Calculations on N2TaTi (P-3m1, #164) with PET-OMat-S (machine-learned potential) yield a second-order elastic constant C44 of 157.9 GPa, a Poisson's ratio (Voigt–Reuss–Hill average) of 0.275, a vL (polycrystal) of 6.850 km/s, a S-wave velocity of the polycrystalline material of 3.819 km/s and a Debye temperature ΘD from the average sound velocity of 578.5 K.
Calculations on NiSi2Zr (Pmn21, #31) ((001) biaxial strain, ε = -0.8%) with r2SCAN meta-GGA yield a calculated Eg of 0.00 eV.
Calculations on BiCl6Cs2Li (Fm-3m, #225) (pressurized to 4 GPa) with DFT (PBE) yield a mean atomic volume of 26.9 Å³ per atom.
With DFT (PBE), we obtain for ordered In0.75Al0.25N (P3m1, #156) a heat of formation of -0.19 eV per atom.
Calculations on rhombohedral O3V2 with DFT (PBE) yield a net magnetic moment μ of 0.45 μB/atom.
Calculations on Hf2O8TiZr (P-42m, #111) ((001) biaxial strain, ε = -1.5%) with DFT (PBEsol) yield an electron band mass of 1.98 m_0.
With PET-OMAD-S (machine-learned potential), we obtain for GePdTa (P4/nmm, #129) a second-order elastic constant C11 of 187.7 GPa, a second-order elastic constant C12 of 148.5 GPa, a second-order elastic constant C13 of 109.2 GPa, a second-order elastic constant C33 of 324.0 GPa and a second-order elastic constant C44 of -50.01 GPa.
Calculations on Cl9Tl5 (R-3c, #167) (pressurized to 6 GPa) with DFT-LDA yield a harmonic average of the effective mass of holes over crystal directions of 2.050 m_0.
With DFT (PBEsol), we obtain for 4H-CSi (-0.5% strain applied along the [0001] axis) an energy relative to the unstrained structure of 0.473 meV/atom and a uniaxial stress σ (positive in tension) of -2.695 GPa.
With DFT (PBEsol), we obtain for Hf3SiNb2N6 (P-3m1) a heat of formation of -1.27 eV per atom.
Calculations on BrGdO (P4/nmm, #129) with SevenNet-l3i5+D3(BJ) (machine-learned potential) (remark: without LO-TO splitting) yield a maximum zone-center phonon frequency (no LO-TO splitting) of 487 1/cm.
With DFT (PBEsol), we obtain for CrMnP2 (P-3m1) an average DOS within approximately ±0.2 eV of the Fermi level of 0.619 states/eV per atom, a ⟨vF⟩ of 2.882 10⁵ m/s, a degree of spin polarisation around EF of -4.93 % and a largest single-site spin moment (m_max) of 1.498 μB.
With rVV10, we obtain for AsGaInN (R3m, #160) (pressurized to 4 GPa) a unit-cell edge length a of 3.118 Å, a c of 25.72 Å, a ρ of 6.290 g/cm³, a mean distance to the closest neighbouring atom of 2.159 Å, a distance from gallium to the closest atom in its first coordination shell of 1.924 Å and a longest Ga bond length in the first coordination shell of 1.924 Å.
Calculations on BrNNb (Pmn21, #31) (+1.5% strain applied along the [100] axis) with rev-vdW-DF2 yield an average DOS within approximately ±0.2 eV of the Fermi level of 0.481 states/eV per atom, an energy relative to the unstrained structure of 2.111 meV/atom and a uniaxial stress σ (positive in tension) of 1.990 GPa.
With DFT (PBEsol), we obtain for Hg4MgSeTe4 (I-4, #82) a lowest zone-center optical phonon frequency (negative if imaginary) of 26.20 1/cm.
Calculations on AlGa2InO6 (Cm, #8) (pressurized to 6 GPa) with DFT-LDA yield a calculated Eg of 2.15 eV.
With PET-OMat-S (machine-learned potential), we obtain for BaEuHf2O6 (P4/mmm, #123) a lowest zone-center optical phonon frequency (negative if imaginary) of -65.76 1/cm.
With DFT (PBEsol), we obtain for SZr (P63/mmc, #194) an average DOS within approximately ±0.2 eV of the Fermi level of 0.391 states/eV per atom and a ⟨vF⟩ of 3.831 10⁵ m/s.
With r2SCAN meta-GGA, we obtain for NiCu2 (Immm) an average DOS within approximately ±0.2 eV of the Fermi level of 0.537 states/eV per atom and a ⟨vF⟩ of 4.927 10⁵ m/s.
Calculations on Ge4Ni3Pd (Pm, #6) (-2.25% strain applied along the [001] axis) with WC yield an average DOS within approximately ±0.2 eV of the Fermi level of 0.279 states/eV per atom.
Calculations on PdSb (F-43m, #216) with DFT (PBE) (remark: doubtful: it includes the strain energy of another functional's geometry) yield a structural energy difference relative to the P63/mmc form of 399.1 meV/atom.
Calculations on PbCdSTe (P4/mmm) with rSCAN yield an average DOS within approximately ±0.2 eV of the Fermi level of 0.110 states/eV per atom.
With DFT (PBEsol), we obtain for CaF4Mg (Cmc21, #36) a calculated Eg^dir of 6.587 eV.
With r2SCAN meta-GGA, we obtain for ReS2Se2V (P-6m2, #187) (remark: doubtful: it includes the strain energy of another functional's geometry) a heat of formation of -0.59 eV per atom.
With GLLB-SC, we obtain for MgBeSe2 (P63mc) an electron band mass of 0.24 m_0.
Calculations on BaSe (P63/mmc, #194) (0.5 GPa, wurtzite starting geometry) with PBEsol+D3 (remark: doubtful: it includes the strain energy of another functional's geometry) yield an enthalpy referenced to the rock salt (B1) polymorph of 192.6 meV/atom.
With DFT (PBE), we obtain for HfO2 (P42/nmc, #137) a calculated Eg of 4.82 eV. Experiment gives HfO2 (phase not stated) a band gap of 5.68 eV.
With DFT (PBEsol), we obtain for Al2B2N3P (Amm2, #38) a heat of formation of -0.53 eV per atom.
Calculations on a two-dimensional (2D) nanosheet of I4LiNi with DFT-LDA yield a workfunction of 5.67 eV.
With DFT (PBE), we obtain for Si2GeN4 (P21/m) (-2% uniaxial strain along [100]) a calculated Eg^dir of 4.109 eV.
Calculations on ordered Sn0.5Si0.5O2 (Cmmm, #65) ((010) biaxial strain, ε = +1.2%) with DFT (PBEsol) yield a mean atomic volume of 10.2 Å³ per atom.
With PBE0@PBE, we obtain for CsLuS2 (R-3m) a calculated Eg of 3.83 eV.